DFT (PBEsol) gives a neutral Si-on-Ta antisite in TaTi3Si4 (space group Pmmm) (32-atom cell) a mean outward shift of the defect site's first shell of neighbours of -0.011 Å and a largest shift of a host atom of 0.192 Å. rev-vdW-DF2 gives a neutral tellurium vacancy (3-fold site) in GeSb2Se2Te2 (space group R3m) (28-atom cell) a mean outward shift of the defect site's first shell of neighbours of 0.204 Å and a largest shift of a host atom of 0.298 Å. DFT (PBEsol) gives a neutral antimony antisite on the phosphorus site in Al6As3SbP2 (space group Cm) (36-atom cell) a mean outward shift of the defect site's first shell of neighbours of 0.207 Å and a largest shift of a host atom of 0.223 Å. DFT (PBE) predicts that a neutral oxygen vacancy in Zr3O (space group R-3c) (32-atom cell) has a mean outward shift of the defect site's first shell of neighbours of 0.008 Å and a largest shift of a host atom of 0.048 Å. DFT (r2SCAN) gives a neutral chlorine vacancy in Na3Cl2Br (space group I4/mmm) (30-atom cell) a mean outward shift of the defect site's first shell of neighbours of 0.007 Å and a largest shift of a host atom of 0.026 Å. DFT (PBEsol) gives a neutral Zn vacancy (site 1 of 3) in MgCd3Zn4O8 (space group Cm) (32-atom cell) a mean outward shift of the defect site's first shell of neighbours of 0.222 Å and a largest shift of a host atom of 0.276 Å. DFT (PBE) predicts that a neutral aluminum vacancy in normal spinel magnesium aluminium oxide (28-atom cell) has a mean outward shift of the defect site's first shell of neighbours of 0.208 Å and a largest shift of a host atom of 0.232 Å. DFT (PBE) gives a neutral gallium vacancy (site 1 of 2) in InGa2As3 (space group P3m1) (24-atom cell) a mean outward shift of the defect site's first shell of neighbours of -0.186 Å and a largest shift of a host atom of 0.282 Å.